DFT results

Compound  Symmetry  Case  Theory  Remark  Result
Eu4OI6  P63mc  -  PBE+U  -  net magnetization 2.5 μ_B/atom
InNi₂Ce₂  P4/mbm, no. 127  -  PBE  -  V/N 21 Å³ per atom
CrNbWN₃  R32, no. 155  -  BLYP  doubtful: it includes the strain energy of another functional's geometry  formation enthalpy -0.7 eV per atom
Sn₄Ni₄AuAg  Pm, no. 6  uniaxial strain ∥ [010]: +2.4%  LDA  -  calculated E_g 0.0 eV
TiZrSr₂O₆  P4/mmm, no. 123  -  HSEsol  -  calculated smallest direct gap 3.672 eV
AlIn₄P₅  Cm, no. 8  -  PET-OMAD-S (machine-learned potential)  -  formation enthalpy -0.3 eV per atom
WSeTe  P3̄m1, no. 164  +2% (0001) biaxial strain  r2SCAN+D3(BJ)  -  minimum optical phonon frequency ω_min at the Γ point (imaginary modes negative) 21.71 1/cm
HfBaSb₂  I4/mmm, no. 139  -  rSCAN  -  near-Fermi-level density of states (DOS, window half-width ≈ 0.2 eV) 0.750 states/eV per atom
Mo₃WSe₃Te₅  Pm, no. 6  biaxially strained by +3% in the (001) plane, cell otherwise fixed  PBE+D3(BJ)  -  near-Fermi-level density of states (DOS, window half-width ≈ 0.4 eV) 0.355 states/eV per atom; strain energy E_s 23.37 meV atom⁻¹; mean in-plane stress (negative in compression) 5.268 GPa
Ni₆SbTe₂  I4mm, no. 107  -  PBE  -  formation enthalpy 0.0 eV per atom
TiHf₃O₈  P4̄3m, no. 215  -  PBEsol  -  V/N 11 Å³ per atom
InAlGa₂O₆  R3, no. 146  -3% (0001) biaxial strain  PBE  -  V/N 10 Å³ per atom
SnGeO₂  P4/nmm, no. 129  -  r2SCAN  -  calculated smallest direct gap 1.093 eV
ZrHfSi₂O₈  P4̄m2, no. 115  -  MACE-MPA-0 (machine-learned potential)  -  formation enthalpy -3.0 eV per atom
Cu₄Fe  R3̄m, no. 166  -  MACE-MPA-0 (machine-learned potential)  -  formation enthalpy 0.1 eV per atom
Sn₃S₂Se  P3̄m1, no. 164  -  PBEsol  -  V/N 25 Å³ per atom
NiCo₃Si₈  R3̄m, no. 166  -2% (0001) biaxial strain  MACE-MPA-0 (machine-learned potential)  -  strain energy E_s 12.06 meV atom⁻¹; mean in-plane stress (negative in compression) -7.377 GPa
B₃As₂Sb  Imm2, no. 44  in the B₃P₂Sb lattice  HSE06@PBE  -  calculated smallest direct gap 1.938 eV
InNa₅Se₂S₂  P2₁, no. 4  uniaxial strain ∥ [001]: +0.5%  PBEsol  -  V/N 24 Å³ per atom
KLaNb2O6  P4/mmm  -  MACE-MPA-0 (machine-learned potential)  -  formation enthalpy -2.8 eV per atom
SnPbPd₅  R3m, no. 160  -  PBE  -  D_calc 11.04 g/cm³; mean nearest-neighbor separation 2.685 Å; cell parameter a 4.562 Å; length of lattice vector c 21.47 Å; mean Sn-site bond distance (CN = 11) 2.947 Å
InScAsI  P-6m2  at 3 GPa  vdW-DF-C09  -  near-Fermi-level density of states (DOS, window half-width ≈ 0.2 eV) 0.506 states/eV per atom
KLaHf2O6  I-42m  -  r2SCAN  doubtful  V/N 14 Å³ per atom
V₃Ba₄O₁₀  Fmm2, no. 42  -  PBE+U  -  cell parameter a 5.762 Å; lattice parameter b 28.97 Å; length of lattice vector c 5.741 Å